{"compound": "Sb3AsO6", "space_group": "P21", "method": "rSCAN", "remark": "doubtful: it includes the strain energy of another functional's geometry", "energy of mixing from As2O3 and Sb2O3 in the P21/c structure [meV/atom]": -0.303}